Crystal	Space group	Theory	Result
As4Ba3Sn2	P2_1/c, #14	r2SCAN+rVV10	shear modulus of elasticity 24 GPa; Young's modulus of elasticity 60 GPa
CrRb2Se3	C2/m, #12	HSE06	calculated direct band gap 1.80 eV; calculated electronic band gap Eg with SOC included 1.79 eV